DFT results

Crystal & Case & Method & Distance between the Hf and I atoms whose bond is broken in the reaction [angstrom] & MBO of the Hf–I bond that breaks in the reaction & Distance between the H and O atoms whose bond is broken in the reaction [angstrom] & MBO of the H–O bond that breaks in the reaction & Hf-O bond distance (bond that forms during the reaction) [angstrom] & MBO(Hf–O) for the bond formed during the reaction \\
\hline
pre-reactive complex in the gas-phase reaction of HfI$_{4}$ with CH$_{3}$C(O)OH forming Hf(CH$_{3}$C(O)O)I3 and HI & singlet state & ωB97X-D3(BJ) & 2.74 & 0.94 & 0.99 & 0.87 & 2.20 & 0.40 \\